Computed values

| Compound | Symmetry | Theory | ΔH_f [eV/atom] | lab value |
|---|---|---|---|---|
| MgGeO3 | R3c | DFT (r2SCAN) | -2.27 | MgGeO3 (phase not stated): formation enthalpy = -1208.3 kJ/mol (298 K) |